Simulation summary

Compound & Symmetry & Theory & Result \\
\hline
tetragonal ZnMoZrHf & P4mm, No. 99 & r2SCAN meta-GGA & lattice parameter along the a axis 3.389 Å; c-axis length 6.409 Å; theoretical density 9.725 g/cm³; average nearest-neighbor distance 2.861 Å; minimum atomic pair distance r_min 2.844 Å \\
cubic W3Ta5 & Im-3m, No. 229 & EAM (force field) & atomic volume 17.0 Å³/atom \\